[LDA] layered hexagonal (held flat) Al0.75Sc0.25N with La on 2.08% of the cation sites, stress-free, one quasi-random Al35Sc12LaN48 cell (remark: not checked against measurements): cell length a = 3.396 angstrom, c-axis lattice constant = 4.237 angstrom